{"formula": "SnGeSi", "sg": "P3m1", "case": "-2% uniaxial strain along [11-20]", "xc": "r2SCAN", "volume [Å³/atom]": 25}
{"formula": "PbHfCO", "sg": "P3m1", "case": "at 1.5 GPa", "xc": "rev-vdW-DF2", "volume [Å³/atom]": 18}
{"formula": "CuPt-ordered GaAlAs2", "sg": "R3m", "xc": "GFN1-xTB (tight binding)", "remark": "without LO-TO splitting", "highest zone-center phonon frequency [cm-1]": 322}
{"formula": "Sr2TiRuO6", "sg": "P4/mmm", "case": "-1.5% biaxial strain in the (001) plane", "xc": "PBE", "volume [Å³/atom]": 12}
{"formula": "Mg-Y-Sc-Os compound MgY4ScOs2", "sg": "R-3m", "xc": "PET-OMat-S (machine-learned potential)", "formation energy [eV/atom]": -0.1}
{"formula": "Au-Co-Sn compound AuCoSn2", "sg": "P3m1", "case": "+0.5% biaxial strain in the (0001) plane", "xc": "PET-MAD-S 1.6 (machine-learned potential)", "volume [Å³/atom]": 20}
{"formula": "Pt3CoNi8", "sg": "Pmmm", "case": "on the lattice of Fe3CoNi8", "xc": "PBEsol", "net magnetic moment [μB/atom]": 0.6}
{"formula": "PbSi (lead silicide)", "sg": "Pm-3m", "xc": "RPBE", "remark": "doubtful: it includes the strain energy of another functional's geometry", "energy relative to the I-4m2 structure [meV/atom]": 47.09}
{"formula": "PtZn3Se3Te", "sg": "P4/mmm", "xc": "r2SCAN", "remark": "doubtful", "density of states within about 0.2 eV of the Fermi level [states/eV per atom]": 0.213}
{"formula": "Sr6GaN5 (strontium gallium nitride)", "sg": "P6_3/mcm", "case": "+1% biaxial strain in the (0001) plane", "xc": "PBEsol", "theoretical band gap [eV]": 0.3}
{"formula": "CuMnNiF6 (copper manganese nickel fluoride)", "sg": "P4_2nm", "xc": "PBE+U", "theoretical gap between filled and empty bands at the mesh's k-points, which can be wider than the band gap (0 if under 0.1 eV) [eV]": 0.00}
{"formula": "Fe-Co-Pd-Ni compound Fe4CoPdNi2", "sg": "Amm2", "case": "+3% biaxial strain in the (001) plane", "xc": "PET-OMat-S (machine-learned potential)", "energy relative to the unstrained cell [meV/atom]": 14.85, "mean in-plane stress, positive in tension [GPa]": 6.576}